Compound; System; Method; Remark; Result
an O vacancy near the interface of amorphous SiO2 on β-Ga2O3(-201); 1.7 Å into the β-Ga2O3 from interface 1, total charge +1, reaction: H in the O vacancy → the vacancy + H on a nearby anion; HISS + transition-state theory with a kT/h prefactor; "one path at one site in one model; an end point may not be fully relaxed; not checked against measurements"; "lg(kf/s⁻¹), ZPE-corrected, at 125 °C -8.7; lg(kf/s⁻¹), ZPE-corrected, at 400 °C 0.4; log10 k_−1 (k_−1 in s⁻¹, reverse step, ZPE-corrected) at 125 °C -6.0; log10 k_−1 (k_−1 in s⁻¹, reverse step, ZPE-corrected) at 400 °C 1.9"
an N vacancy near the interface of HfO2 on GaN(0001); 6.2 Å into the GaN from interface 2, the N face, (000-1), of GaN against HfO2, total charge +2, reaction: H in the N vacancy → the vacancy + H on a nearby anion; HSE06 + transition-state theory with a kT/h prefactor; "one path at one site in one model; an end point may not be fully relaxed; a higher saddle may be missing; not checked against measurements"; "lg(kf/s⁻¹), ZPE-corrected, at 125 °C -15.6; lg(kf/s⁻¹), ZPE-corrected, at 400 °C -3.7"
nitrogen dangling bond backed by two silicon atoms in the vicinity of the interface between a nitrided SiO2 film and (110)-oriented silicon; 0.3 Å into the amorphous SiO2 from interface 2, total charge 0, reaction: N-H + H′2 → N-H′ + HH′; r2SCAN+rVV10 + transition-state theory with a kT/h prefactor; "one path at one site in one model; the same calculation in HSE06 missed its lab check"; "lg(kf/s⁻¹), ZPE-corrected, at 125 °C -27.1; lg(kf/s⁻¹), ZPE-corrected, at 400 °C -10.5; log10 k_−1 (k_−1 in s⁻¹, reverse step, ZPE-corrected) at 125 °C -27.1; log10 k_−1 (k_−1 in s⁻¹, reverse step, ZPE-corrected) at 400 °C -10.5"
As3≡Ga• dangling bond near the Al2O3/In0.5Ga0.5As(110) interface; 1.2 Å into the In0.5Ga0.5As from interface 1, the upper (110) face of In0.5Ga0.5As against Al2O3, total charge -1, reaction: Ga-H + H in a bond of the channel → bare Ga + H2; HISS + transition-state theory with a kT/h prefactor; "one path at one site in one model; the bonds that change differ from those named; not checked against measurements"; "lg(kf/s⁻¹), ZPE-corrected, at 125 °C 0.6; lg(kf/s⁻¹), ZPE-corrected, at 400 °C 5.8"
SiO2/Si0.5Ge0.5(001) strained to Si; Si dangling bond (backed by two Si and one Ge, a model of the Pb1 centre) near the interface, 1.0 Å into the Si0.5Ge0.5 from interface 1, total charge 0, reaction: Si• + NH3 → Si-NH2 + H; LC-ωPBE + transition-state theory with a kT/h prefactor; "one path at one site in one model; the bonds that change differ from those named; the released atom ends up bonded, not free; not checked against measurements"; "lg(kf/s⁻¹), ZPE-corrected, at 125 °C -8.4; lg(kf/s⁻¹), ZPE-corrected, at 400 °C 0.5"
an O vacancy near the interface of amorphous HfO2 on amorphous SiO2; 2.9 Å into the amorphous HfO2 from interface 2, total charge +1, reaction: H in the O vacancy → the vacancy + H on a nearby anion; r2SCAN + transition-state theory with a kT/h prefactor; "one path at one site in one model; not checked against measurements"; "lg(kf/s⁻¹), ZPE-corrected, at 125 °C -29.1; lg(kf/s⁻¹), ZPE-corrected, at 400 °C -11.7"
V_O defect in the vicinity of the interface between a-Al2O3 and the (11-20) surface of ZnO; 5.5 Å into the ZnO from interface 1, total charge +2, reaction: H in the O vacancy + H on a nearby anion → the vacancy + H2; r2SCAN + transition-state theory with a kT/h prefactor; "one path at one site in one model; the reactants have a lower arrangement; not checked against measurements"; "lg(kf/s⁻¹), ZPE-corrected, at 125 °C 1.1; lg(kf/s⁻¹), ZPE-corrected, at 400 °C 6.1"
oxygen vacancy near the a-Al2O3/a-SiO2 interface; 6.1 Å into the amorphous SiO2 from interface 1, total charge +1, reaction: among the atoms of Si-H-Si, a step that breaks Si-H and forms O-H; HISS + transition-state theory with a kT/h prefactor; "one path at one site in one model; a more direct path may be much lower; may include a change elsewhere in the stack; more than one step, with one saddle converged; a lower spin state wasn't relaxed; not checked against measurements"; "lg(kf/s⁻¹), ZPE-corrected, at 125 °C -31.8; lg(kf/s⁻¹), ZPE-corrected, at 400 °C -13.3; log10 k_−1 (k_−1 in s⁻¹, reverse step, ZPE-corrected) at 125 °C -0.2; log10 k_−1 (k_−1 in s⁻¹, reverse step, ZPE-corrected) at 400 °C 5.4"
threefold-coordinated Si atom with one dangling bond and three Si neighbours, near the interface between HfSiO4 and Si(001); 0.5 Å into the Si from interface 2, the lower (001) face of Si against HfSiO4, total charge 0, reaction: Si-H + H2O → Si-OH + H2; r2SCAN+rVV10 + transition-state theory with a kT/h prefactor; "one path at one site in one model; not checked against measurements"; "lg(kf/s⁻¹), ZPE-corrected, at 125 °C -1.5; lg(kf/s⁻¹), ZPE-corrected, at 400 °C 4.6; log10 k_−1 (k_−1 in s⁻¹, reverse step, ZPE-corrected) at 125 °C -8.6; log10 k_−1 (k_−1 in s⁻¹, reverse step, ZPE-corrected) at 400 °C 0.4"
oxygen vacancy near the a-La2O3/a-SiO2 interface; 5.9 Å into the amorphous SiO2 from interface 1, total charge 0, reaction: Si-Si + H2 → Si-H + H-Si; r2SCAN + transition-state theory with a kT/h prefactor; "one path at one site in one model; not checked against measurements"; "lg(kf/s⁻¹), ZPE-corrected, at 125 °C -12.6; lg(kf/s⁻¹), ZPE-corrected, at 400 °C -1.9; log10 k_−1 (k_−1 in s⁻¹, reverse step, ZPE-corrected) at 125 °C -18.9; log10 k_−1 (k_−1 in s⁻¹, reverse step, ZPE-corrected) at 400 °C -5.7"
dangling bond on an N atom bonded to three Ga, near the Al2SiO5–GaN(0001) interface; 1.1 Å into the GaN from interface 2, the N face, (000-1), of GaN against Al2SiO5, total charge +1, reaction: among the atoms of N-H + H on an anion, a step that breaks N-H and O-H and forms N-H and O-H; HSE06 + transition-state theory with a kT/h prefactor; "one path at one site in one model; a more direct path may be much lower; more than one step, with one saddle converged; the reactants have a lower arrangement; not checked against measurements"; "lg(kf/s⁻¹), ZPE-corrected, at 125 °C -8.2; lg(kf/s⁻¹), ZPE-corrected, at 400 °C 0.6"
V_N near the SiO2/GaN interface on the polar faces of GaN; 0.7 Å into the GaN from interface 2, the N face, (000-1), of GaN against SiO2, total charge +1, reaction: among the atoms of the N vacancy + H2, a step that breaks Ga-H and Si-H and forms Ga-H and Si-H; HSE06 + transition-state theory with a kT/h prefactor; "one path at one site in one model; a more direct path may be much lower; not checked against measurements"; "lg(kf/s⁻¹), ZPE-corrected, at 125 °C 1.7; lg(kf/s⁻¹), ZPE-corrected, at 400 °C 6.5"